Computed values

We ran SevenNet-l3i5 (machine-learned potential) on Ir2EuSb2 (space group I4/mmm) and found that its bulk modulus is 75 GPa.

When SnMg2S4 (space group I-42m) ((100) in-plane biaxial strain of +3.6%, no out-of-plane cell relaxation) is calculated with B1WC, the theoretical band gap is 3.45 eV. In experiments on unstrained SnMg2S4 (orthorhombic, Pnma), the band gap is 2.05 eV (approximate).

When Sn2Cd3Se3Te2 (space group R-3m) is calculated with PET-MAD-S 1.6 (machine-learned potential), the shear modulus (Hill average) is 22.27 GPa, the Young's modulus (Hill average) is 58.57 GPa, the elastic constant C11 is 81.75 GPa, the elastic constant C12 is 39.33 GPa, the elastic constant C13 is 38.44 GPa and the elastic constant C33 is 79.13 GPa.

We ran PET-OMat-S (machine-learned potential) on BaSiSe3 (space group C2/m) and found that its energy of formation is -1.12 eV per atom.

We ran DFT (PBEsol) on Cu3Na3P2S8 (space group P1) (remark: doubtful) and found that its hole mass (harmonic mean over directions) is 1.258 m_e.

When PdIr3Ce2Si4 (space group P-4m2) is calculated with HSE06 hybrid DFT, the theoretical band gap is 0.00 eV.

We ran r2SCAN meta-GGA on IrAg2CuAl4 (space group P3m1) (+1.5% biaxial strain in the (0001) plane) and found that its lattice constant a is 4.288 Å, its lattice constant c is 8.035 Å, its density is 7.520 g/cm³, its mean distance to the nearest neighbour is 2.554 Å, its shortest distance from Cu to its first shell of neighbours is 2.476 Å and its longest distance from Cu to its first shell of neighbours is 2.919 Å.

We ran B3LYP on La2Ba2S5 (space group Ima2) and found that its theoretical smallest direct gap is 3.539 eV.

We ran rMS-RPBEl on CuAu-ordered InCuS2 (space group P-4m2) ((001) in-plane biaxial strain of +1.6%, no out-of-plane cell relaxation) and found that its onset of strong absorption (10 per μm) is 1.572 eV, its reflectance at 589 nm is 23.94 %, its refractive index at 589 nm is 2.688, its extinction coefficient at 589 nm is 0.732, its refractive index at 193 nm is 1.915 and its extinction coefficient at 193 nm is 1.495. Measurements on unstrained InCuS2 (chalcopyrite, I-42d) find a refractive index of 2.6.

We ran DFT (PBEsol) on Au5Zn (space group P-62m) and found that its energy of formation is -0.08 eV per atom.

When FeTi4 (space group I4/m) is calculated with DFT-LDA, the density of states within about 0.2 eV of the Fermi level is 1.355 states/eV per atom.

We ran DD-r2SCANH on ZrSrTeO6 (space group P312) and found that its theoretical band gap is 5.98 eV.

We ran DFT-LDA on HRhS2 (space group Pmn21) ((010) plane strained biaxially by -0.8%) and found that its volume is 14.7 Å³ per atom.

We ran BEEF-vdW on MnCr (space group P4/nmm) and found that its energy of formation is 0.07 eV per atom.

We ran AM05 on La5As4Bi (space group I4/mmm) and found that its density of states within about 0.2 eV of the Fermi level is 0.095 states/eV per atom.

We ran PET-MAD-S 1.6 (machine-learned potential) on SnCu3In2Sb3 (space group Cm) (uniaxial strain ∥ [010]: +3%) and found that its volume is 22.4 Å³ per atom.

We ran CHGNet 0.3.0 (machine-learned potential) on MnSe (space group P63/mmc) (remark: not the ground state; doubtful: it relaxed to a cell whose proportions differ from the given one's by over 8%) and found that its bulk modulus is 55 GPa.

We ran r2SCAN meta-GGA on In3Zr2Hf3 (space group Immm) (in the unit cell of Hf3Ti2In3) and found that its elastic Debye temperature is 277.5 K.

When Ag2NaPCl6 (space group R3) is calculated with SevenNet-0+D3(BJ) (machine-learned potential), the energy of formation is -0.86 eV per atom.

When Ni3P2 (space group P4/mbm) (at 6 GPa) is calculated with mBEEF, the volume is 11.1 Å³ per atom.

We ran BLYP on NaMnSi2O6 (space group C2/c) (spins alternating (001) planes) and found that its theoretical band gap is 0.79 eV.

When ordered CeSeBr0.5Cl0.5 (space group P-4m2) (uniaxial strain ∥ [001]: +1%) is calculated with PBEsol+SOC, the density of states within about 0.2 eV of the Fermi level is 2.765 states/eV per atom, the largest spin moment on one atom is 0.869 μB and the largest orbital moment on one atom, in size is 1.069 μB.

When AlPt2Pd2 (space group I4/mmm) (in the unit cell of Pd2Au2Al) is calculated with DFT (PBEsol), the density of states within about 0.2 eV of the Fermi level is 1.111 states/eV per atom.

When C4H6Cl10Ge4 (space group P-1) is calculated with MACE-MPA-0+D3(BJ) (machine-learned potential), the volume is 20.7 Å³ per atom.